DFT results

When Ar_i in NTa in P-6m2 (ground-state site, kick-out geometry with Ar on the N site, Ar neighbors: 6 Ta and 4 N, matrix N shifted off-lattice) is calculated with r2SCAN, the smallest ħω of the three localized Ar modes in a rigid host lattice is 39 meV, the second-lowest of the three local vibrational mode energies of Ar (host atoms fixed) is 48 meV and the energy of the highest of the three local vibrational modes of Ar in a frozen host lattice is 58 meV.
When Ar_i in Pd in Fm-3m (secondary low-energy Ar kick-out site at Pd, 13-fold Pd coordination, off-site Pd relaxation, 0.06 Å from nearest ideal Pd site) is calculated with r2SCAN (remark: run without spin, though r2SCAN would give the crystal moments), the smallest ħω of the three localized Ar modes in a rigid host lattice is 22 meV, the second-lowest of the three local vibrational mode energies of Ar (host atoms fixed) is 22 meV and the energy of the highest of the three local vibrational modes of Ar in a frozen host lattice is 23 meV.
When interstitial Ar in Ru2Al3 in I4/mmm (most stable site, Ar next to 2 Al and 4 Ru, host Al displaced off the lattice sites) is calculated with r2SCAN, the smallest ħω of the three localized Ar modes in a rigid host lattice is 31 meV, the second-lowest of the three local vibrational mode energies of Ar (host atoms fixed) is 31 meV and the energy of the highest of the three local vibrational modes of Ar in a frozen host lattice is 35 meV.